First-principles data

[r2SCAN+D4] Nb2C (niobium subcarbide) (P-3m1): E_form = -0.59 eV per atom [observed: Nb2C (phase not stated): formation enthalpy -186.3 kJ/mol (298 K)]